Crystal	Space group	Case	Theory	Remark	Result
intermetallic Ru7Sn3	C2/m	-	HSE12s	-	density of states within about 0.2 eV of the Fermi level 0.365 states/eV per atom
intermetallic Fe3CoMnNi	P4mm	biaxially strained by +1.6% in the (001) plane	PBEsol	-	density of states within about 0.2 eV of the Fermi level 1.325 states/eV per atom; spin polarisation near the Fermi level -22.43 %; largest spin moment on one atom 2.720 μB; energy relative to the unstrained cell 2.005 meV/atom; mean in-plane stress, positive in tension 2.099 GPa
WZnSi2	I-4m2	on the lattice of WZnAl2	HSE06	-	density of states within about 0.2 eV of the Fermi level 0.438 states/eV per atom; mean Fermi velocity 5.816 10⁵ m/s
intermetallic Mn6ZnSn	P-6m2	-	PBEsol	not the ground state	density of states within about 0.2 eV of the Fermi level 1.554 states/eV per atom; spin polarisation near the Fermi level 50.41 %; largest spin moment on one atom 1.303 μB
intermetallic Cr3Ni	Pm-3n	-	PBEsol+SOC	-	density of states within about 0.2 eV of the Fermi level 1.443 states/eV per atom
zirconium nickel silicide (ZrNi2Si2)	I4/mmm	-	HSE06	-	density of states within about 0.2 eV of the Fermi level 0.359 states/eV per atom
La5As4Sb	Immm	-	TPSS	-	density of states within about 0.2 eV of the Fermi level 0.114 states/eV per atom
intermetallic Sc3TiPd4	I4/mmm	biaxially strained by +2% in the (001) plane	TPSS	-	density of states within about 0.2 eV of the Fermi level 0.977 states/eV per atom